{"compound": "ReTl2Cl6", "space_group": "Fm-3m, cubic", "system": "point defect Pb_Tl, 1 out of 8", "method": "r2SCAN+rVV10", "remark": "not the ground state", "total magnetization of the cell [μB]": 11, "largest on-site spin moment [μB]": 1.854}
{"compound": "FePt3", "space_group": "P4/mmm", "system": "Ag substituting for Pt (site 1 of 2), 1 in 24", "method": "HSE06", "remark": "doubtful: it includes the strain energy of another functional's geometry", "substitution energy E_sub [eV]": 0.94}
{"compound": "Mo8NbTa2(001) slab", "space_group": "C2/m, monoclinic", "system": "film thickness 13.7 Å", "method": "r2SCAN+SOC", "N(E) within ~0.2 eV of E_F [states/eV per atom]": 0.683}
{"compound": "SnLa2MgO6", "space_group": "R-3, rhombohedral", "system": "point defect Zr_La, 1 out of 6", "method": "PBEsol", "total magnetization of the cell [μB]": 1, "largest on-site spin moment [μB]": 0.306}
{"compound": "AgMo6", "space_group": "Fmmm, orthorhombic", "method": "r2SCAN", "lattice parameter a [Å]": 3.158, "unit-cell parameter b [Å]": 4.413, "lattice parameter c [Å]": 31.83, "D_calc [g/cm3]": 10.23, "mean distance to the closest neighbouring atom [Å]": 2.706, "shortest interatomic distance [Å]": 2.700}
{"compound": "Pd2HfMg", "space_group": "Fm-3m, cubic", "system": "point defect Mn_Hf, 1 out of 8", "method": "HSE06", "substitution energy E_sub [eV]": 0.28}
{"compound": "ordered Sc0.375Ga0.375Al0.25N", "space_group": "C2/m, monoclinic", "system": "point defect O_N (site 2 of 5), 1 out of 24", "method": "r2SCAN", "calculated width of the largest electronic gap close to E_F [eV]": 2.282, "calculated HOMO-LUMO gap [eV]": 0.000}
{"compound": "Ag2SiSeTe2", "space_group": "Cmc21, orthorhombic", "method": "PET-OMAD-S (machine-learned potential)", "elastic-constant Debye temperature T_D [K]": 168.3}
{"compound": "HfNb2Al2", "space_group": "P4/mbm", "system": "Hg substituting for Al, 1 in 12", "method": "PBEsol", "N(E) within ~0.4 eV of E_F [states/eV per atom]": 0.700}
{"compound": "KCsSe", "space_group": "P4/nmm, tetragonal", "method": "HSE06", "calculated E_g [eV]": 2.90}
{"compound": "CuY2Ge6(010) slab", "space_group": "Amm2, orthorhombic", "system": "film thickness 6.0 Å", "method": "PBEsol", "vacuum work function [eV]": 4.26}
{"compound": "WCo2Ni", "space_group": "I-4m2", "method": "EAM (force field)", "lowest optical-branch frequency at the BZ center (negative for an imaginary mode) [cm-1]": 123.3}